Simulation summary

ordered AlP₀.₅Sb₀.₅ [No. 166] was studied in HSE06 hybrid DFT, where its calculated Eg equals 0.00 eV.

Within PBEsol+D3, the sodium lithium silver carbide Na₂LiAg₃C₆ [No. 155] is found to have a calculated Eg of 1.81 eV.

Ga7PAs4Sb2 [R3m] was studied in r²SCAN0+SOC, where its calculated Eg equals 1.01 eV.

chalcopyrite zinc tin phosphide ([001] axis strained uniaxially by +1.6%) was studied in HSE06 hybrid DFT, where its calculated Eg equals 1.60 eV. Measurements on unstrained ZnSnP2 (I-42d) find a band gap of 1.62 eV.